Calculated properties

formula; symmetry; system; method; on-site force constant of Be (softest direction) [eV/Å²]; on-site force constant of Be (intermediate direction) [eV/Å²]; on-site force constant of Be (stiffest direction) [eV/Å²]
ZnInGaO4; R3m; Be on Ga's site, ordered model, charge +1; GGA-PBEsol; 10.1; 12.7; 15.3